crystal & space group & functional & excess enthalpy over a mechanical mixture of Pmm2 Sr$_{4}$Ti$_{4}$O$_{11}$ and Pmm2 Sr$_{4}$Hf$_{4}$O$_{11}$ [meV/atom] \\
\hline
monoclinic Sr$_{4}$Hf$_{2}$Ti$_{2}$O$_{11}$ & Pm & SevenNet-0 (machine-learned potential) & 3.314 \\